DFT results

- Rh2Ga4O9 [No. 165], Zn dopant on a Ga site (Zn_Ga): the study of a defect (r2SCAN, against HSE06's band edges, with one trapped carrier's self-interaction removed) energy of formation of the defect with the Fermi energy at the gap centre, in the growth limit that favours it 0.14 eV
- MnZn2CaN16H32Cl8 [No. 10]: HSE06 calculated band-gap energy 5.04 eV
- Ti2Be4Sr9BaN12 [No. 11]: r2SCAN bulk modulus K 88 GPa
- OsTe2 [Pnnm]: r2SCAN+rVV10 mass density 10.73 g/cm3, E_hull (compound itself excluded from the hull) -153 meV per atom, cohesive energy (E_coh) 4.69 eV/atom